Simulation summary

RPBE gives Ce3Pd3Bi4 (I-43d) a Ce spin magnetic moment m_s of 0.54 μB.
r2SCANh predicts that magnesite (MgCO₃) (R-3c) has a calculated E_g (direct) of 7.47 eV.
revPBE+D3 predicts that Heusler Ru₂HfSn (Fm-3m) has a calculated electronic band gap of 0.00 eV.
PBE predicts that tetradymite-type Sb2Te2Se (R-3m) has a cell parameter a of 4.242 angstrom and a c-axis length of 31.738 angstrom. Experimentally, Sb2Te2Se (R-3m) has a = 4.188, c = 29.937 Å (tetradymite type).